At the r2SCAN+rVV10 level, the reaction As-Se + HF → As-F + H-Se of one molecule with one As-Se bond in amorphous-phase As2Se3 (in the pre-reactive complex for attack at As in 3-fold Se coordination, at a typical 2.4 Å bond to a leaving Se that links 2 As at an angle of 100°) (remark: a learned potential made the glass) shows a distance between the attacked As and the leaving Se of 2.40 Å, an As–F distance (attacked atom to the molecule's F) of 3.79 Å, a d(F_molecule–H_transferred) of 0.96 Å and a distance of the transferred hydrogen atom from the leaving selenium atom of 4.09 Å.